Computed values

SO2 adsorbed on bare CoSi2(111), ending in a Si-Co-Si trilayer, coverage 0.91 per nm², intact by vdW-DF2 → shortest adsorbate–surface S–Co distance 2.29 Å